When Ag2PdSnF8 (P-1) is calculated with DFT (r2SCAN) (remark: doubtful), the CBM effective mass is 3.56 m_0.
We ran DFT (r2SCAN) on Cu2HfSSe2 (C2/m) and found that its CBM effective mass is 0.92 m_0.
We ran DFT (PBEsol) on MgZn5GeO8 (Immm) and found that its CBM effective mass is 0.24 m_0.
When Ga2SiGeO6 (P31m) is calculated with DFT (PBEsol), the CBM effective mass is 0.31 m_0.
We ran rMS-RPBEl on TlInCdGeSe4 (I222) and found that its CBM effective mass is 0.42 m_0.
We ran DFT (PBEsol) on CdHgZnS3 (P2_1) and found that its CBM effective mass is 0.09 m_0.
When Ag2Zn2AlGaSe6 (P1) is calculated with DFT (PBEsol) (remark: doubtful: the gap is so narrow that the bands may be inverted), the CBM effective mass is 0.07 m_0.
We ran HSE12 on K4ZnSb2 (R-3m) and found that its CBM effective mass is 0.24 m_0.
We ran HISS on AcZnPO (P4/nmm) and found that its CBM effective mass is 0.25 m_0.
When IrPTe (Pmn21) is calculated with DFT (PBEsol) (remark: doubtful: the gap is so narrow that the bands may be inverted), the CBM effective mass is 0.47 m_0.
When LaMnSbO6 (P312) is calculated with DFT (PBEsol), the CBM effective mass is 1.12 m_0.
We ran DFT (r2SCAN) on Rb2MgZn2Se4 (C2/m) and found that its CBM effective mass is 0.22 m_0.